Simulation summary

Within DFT-r2SCAN, CuP2 in P2_1/c (temp. 300 K) is found to have a phonon thermal conductivity in the a direction inside one 100 nm grain of 1.9 W m⁻¹ K⁻¹, a grain-interior phonon thermal conductivity parallel to b at 100 nm grain size of 1.8 W m⁻¹ K⁻¹ and a phonon thermal conductivity in the c direction inside one 100 nm grain of 2.0 W m⁻¹ K⁻¹.
Within r2SCAN+rVV10, NiP2S6 in C2 (temp. 300 K) is found to have a phonon thermal conductivity in the a direction inside one 100 nm grain of 6.8 W m⁻¹ K⁻¹, a grain-interior phonon thermal conductivity parallel to b at 100 nm grain size of 6.4 W m⁻¹ K⁻¹ and a phonon thermal conductivity in the c direction inside one 100 nm grain of 1.6 W m⁻¹ K⁻¹.
LaInO3 in P2_1/m (temp. 600 K) was studied in DFT-r2SCAN, where its phonon thermal conductivity in the a direction inside one 100 nm grain equals 2.3 W m⁻¹ K⁻¹, its grain-interior phonon thermal conductivity parallel to b at 100 nm grain size equals 3.3 W m⁻¹ K⁻¹ and its phonon thermal conductivity in the c direction inside one 100 nm grain equals 1.4 W m⁻¹ K⁻¹.
Within r2SCAN+U, GdMnGe2O7 in Cmme (temp. 300 K) is found to have a phonon thermal conductivity in the a direction inside one 100 nm grain of 4.1 W m⁻¹ K⁻¹, a grain-interior phonon thermal conductivity parallel to b at 100 nm grain size of 3.9 W m⁻¹ K⁻¹ and a phonon thermal conductivity in the c direction inside one 100 nm grain of 5.4 W m⁻¹ K⁻¹.
Nb3SBr7 in P3m1 (temp. 600 K) was studied in r2SCAN+rVV10, where its phonon thermal conductivity in the a direction inside one 100 nm grain equals 2.1 W m⁻¹ K⁻¹, its grain-interior phonon thermal conductivity parallel to b at 100 nm grain size equals 2.1 W m⁻¹ K⁻¹ and its phonon thermal conductivity in the c direction inside one 100 nm grain equals 0.44 W m⁻¹ K⁻¹.
BaLaAgO3 in P2_1/m (temp. 300 K) was studied in DFT-r2SCAN, where its phonon thermal conductivity in the a direction inside one 100 nm grain equals 1.5 W m⁻¹ K⁻¹, its grain-interior phonon thermal conductivity parallel to b at 100 nm grain size equals 2.0 W m⁻¹ K⁻¹ and its phonon thermal conductivity in the c direction inside one 100 nm grain equals 1.8 W m⁻¹ K⁻¹.
Within DFT-r2SCAN, Ba6Mg11F34 in P-1 (temp. 300 K) is found to have a phonon thermal conductivity in the a direction inside one 100 nm grain of 1.6 W m⁻¹ K⁻¹, a grain-interior phonon thermal conductivity parallel to b at 100 nm grain size of 1.5 W m⁻¹ K⁻¹ and a phonon thermal conductivity in the c direction inside one 100 nm grain of 1.5 W m⁻¹ K⁻¹.
Within DFT-r2SCAN, Mg2GeSiN4 in Pmn21 (at 300 K) is found to have a phonon thermal conductivity in the a direction inside one 100 nm grain of 28 W m⁻¹ K⁻¹, a grain-interior phonon thermal conductivity parallel to b at 100 nm grain size of 14 W m⁻¹ K⁻¹ and a phonon thermal conductivity in the c direction inside one 100 nm grain of 22 W m⁻¹ K⁻¹.
Within DFT-r2SCAN, RhSbP in P21/c (at 300 K) is found to have a phonon thermal conductivity in the a direction inside one 100 nm grain of 9.8 W m⁻¹ K⁻¹, a grain-interior phonon thermal conductivity parallel to b at 100 nm grain size of 12 W m⁻¹ K⁻¹ and a phonon thermal conductivity in the c direction inside one 100 nm grain of 9.9 W m⁻¹ K⁻¹.
Within DFT-r2SCAN, Li4OsH6 in R-3c (at 300 K) is found to have a phonon thermal conductivity in the a direction inside one 100 nm grain of 3.0 W m⁻¹ K⁻¹, a grain-interior phonon thermal conductivity parallel to b at 100 nm grain size of 3.0 W m⁻¹ K⁻¹ and a phonon thermal conductivity in the c direction inside one 100 nm grain of 4.3 W m⁻¹ K⁻¹.
ZnAlON in Pca21 (at 600 K) was studied in DFT-r2SCAN, where its phonon thermal conductivity in the a direction inside one 100 nm grain equals 5.9 W m⁻¹ K⁻¹, its grain-interior phonon thermal conductivity parallel to b at 100 nm grain size equals 5.2 W m⁻¹ K⁻¹ and its phonon thermal conductivity in the c direction inside one 100 nm grain equals 7.5 W m⁻¹ K⁻¹.
Mg3WN3 in Cmcm (temp. 300 K) was studied in DFT-r2SCAN, where its phonon thermal conductivity in the a direction inside one 100 nm grain equals 6.1 W m⁻¹ K⁻¹, its grain-interior phonon thermal conductivity parallel to b at 100 nm grain size equals 6.3 W m⁻¹ K⁻¹ and its phonon thermal conductivity in the c direction inside one 100 nm grain equals 6.2 W m⁻¹ K⁻¹.
Within DFT-r2SCAN, BaCaAl4O8 in Imm2 (temp. 600 K) is found to have a phonon thermal conductivity in the a direction inside one 100 nm grain of 2.2 W m⁻¹ K⁻¹, a grain-interior phonon thermal conductivity parallel to b at 100 nm grain size of 2.4 W m⁻¹ K⁻¹ and a phonon thermal conductivity in the c direction inside one 100 nm grain of 2.2 W m⁻¹ K⁻¹.
GaS2 in P-1 (temp. 300 K) was studied in r2SCAN+rVV10, where its phonon thermal conductivity in the a direction inside one 100 nm grain equals 8.1 W m⁻¹ K⁻¹, its grain-interior phonon thermal conductivity parallel to b at 100 nm grain size equals 0.98 W m⁻¹ K⁻¹ and its phonon thermal conductivity in the c direction inside one 100 nm grain equals 4.8 W m⁻¹ K⁻¹.
CaCoP2O7 in P-1 (at 300 K) was studied in r2SCAN+U, where its phonon thermal conductivity in the a direction inside one 100 nm grain equals 1.5 W m⁻¹ K⁻¹, its grain-interior phonon thermal conductivity parallel to b at 100 nm grain size equals 1.9 W m⁻¹ K⁻¹ and its phonon thermal conductivity in the c direction inside one 100 nm grain equals 1.8 W m⁻¹ K⁻¹.
Within DFT-r2SCAN, TbWB4 in Pbam (temp. 600 K) is found to have a phonon thermal conductivity in the a direction inside one 100 nm grain of 9.0 W m⁻¹ K⁻¹, a grain-interior phonon thermal conductivity parallel to b at 100 nm grain size of 7.4 W m⁻¹ K⁻¹ and a phonon thermal conductivity in the c direction inside one 100 nm grain of 8.4 W m⁻¹ K⁻¹.
Within DFT-r2SCAN, SrLaCuS3 in Pnma (at 600 K) is found to have a phonon thermal conductivity in the a direction inside one 100 nm grain of 1.0 W m⁻¹ K⁻¹, a grain-interior phonon thermal conductivity parallel to b at 100 nm grain size of 1.2 W m⁻¹ K⁻¹ and a phonon thermal conductivity in the c direction inside one 100 nm grain of 0.95 W m⁻¹ K⁻¹.
Within DFT-r2SCAN, RhSn2 in I4/mcm (temp. 600 K) (remark: metallic, and in good metals electrons carry most of the heat; by r2SCAN, their part is 39 W/(m K) at 300 K; the lattice part leaves out scattering by electrons, so may be too high) is found to have a phonon thermal conductivity in the a direction inside one 100 nm grain of 1.0 W m⁻¹ K⁻¹, a grain-interior phonon thermal conductivity parallel to b at 100 nm grain size of 1.0 W m⁻¹ K⁻¹ and a phonon thermal conductivity in the c direction inside one 100 nm grain of 1.1 W m⁻¹ K⁻¹.
Within r2SCAN+rVV10, Cd2Sn2AsP3 in C2 (temp. 300 K) is found to have a phonon thermal conductivity in the a direction inside one 100 nm grain of 4.1 W m⁻¹ K⁻¹, a grain-interior phonon thermal conductivity parallel to b at 100 nm grain size of 4.0 W m⁻¹ K⁻¹ and a phonon thermal conductivity in the c direction inside one 100 nm grain of 4.3 W m⁻¹ K⁻¹.
Within r2SCAN+rVV10, Ag2ZnGeTe4 in I-4 (at 300 K) is found to have a phonon thermal conductivity in the a direction inside one 100 nm grain of 0.85 W m⁻¹ K⁻¹, a grain-interior phonon thermal conductivity parallel to b at 100 nm grain size of 0.85 W m⁻¹ K⁻¹ and a phonon thermal conductivity in the c direction inside one 100 nm grain of 0.73 W m⁻¹ K⁻¹.
Within r2SCAN+rVV10, Cu2CdGeTe3Se in Cm (at 300 K) is found to have a phonon thermal conductivity in the a direction inside one 100 nm grain of 2.4 W m⁻¹ K⁻¹, a grain-interior phonon thermal conductivity parallel to b at 100 nm grain size of 2.3 W m⁻¹ K⁻¹ and a phonon thermal conductivity in the c direction inside one 100 nm grain of 1.9 W m⁻¹ K⁻¹.
Zn2P2Se6 in R-3 (temp. 300 K) was studied in r2SCAN+rVV10, where its phonon thermal conductivity in the a direction inside one 100 nm grain equals 1.1 W m⁻¹ K⁻¹, its grain-interior phonon thermal conductivity parallel to b at 100 nm grain size equals 1.1 W m⁻¹ K⁻¹ and its phonon thermal conductivity in the c direction inside one 100 nm grain equals 0.38 W m⁻¹ K⁻¹.
Pt3Si in C2/m (temp. 600 K) was studied in DFT-r2SCAN (remark: metallic, and in good metals electrons carry most of the heat; by r2SCAN, their part is 26 W/(m K) at 300 K; the lattice part leaves out scattering by electrons, so may be too high), where its phonon thermal conductivity in the a direction inside one 100 nm grain equals 1.6 W m⁻¹ K⁻¹, its grain-interior phonon thermal conductivity parallel to b at 100 nm grain size equals 0.97 W m⁻¹ K⁻¹ and its phonon thermal conductivity in the c direction inside one 100 nm grain equals 1.4 W m⁻¹ K⁻¹.
Within r2SCAN+U, Ba2Co(BO3)2 in C2/m (temp. 600 K) is found to have a phonon thermal conductivity in the a direction inside one 100 nm grain of 1.4 W m⁻¹ K⁻¹, a grain-interior phonon thermal conductivity parallel to b at 100 nm grain size of 1.5 W m⁻¹ K⁻¹ and a phonon thermal conductivity in the c direction inside one 100 nm grain of 1.0 W m⁻¹ K⁻¹.